Simulation summary

C4 Co4 Na12 O28 P3 Ta1 in P1, no. 1; r²SCAN+U; formation energy from the elements -2.13 eV per atom
K2SnBi in Pbcm; r²SCAN+rVV10; formation energy from the elements -0.46 eV per atom
Os3 Rh1 in P-6m2, no. 187; DFT (r2SCAN); formation energy from the elements 0.01 eV per atom
In3 Ir2 Ti3 in P-62m, no. 189; DFT (r2SCAN); formation energy from the elements -0.62 eV per atom